{"formula": "Ti2TaC3", "sg": "P-3m1", "xc": "r2SCAN", "density [g/cm³]": 8.25, "cohesive energy [eV/atom]": 7.62, "states at Fermi level [per eV per atom]": 0.243}